First-principles data

formula & case & functional & remark & In 3d chemical shift in binding energy, referenced to the average of all In sites in the defect-free film [eV] \\
\hline
InGaZnO4 in the amorphous phase & In atom (neighbours O at 2.12, 2.17, 2.17, 2.22, 2.26 and 2.27 Å; nearest metal Ga at 2.97 Å), defect-free, quenched sample 8 & r2SCAN ΔSCF & not checked against measurements; a learned potential made the glass & 0.30 \\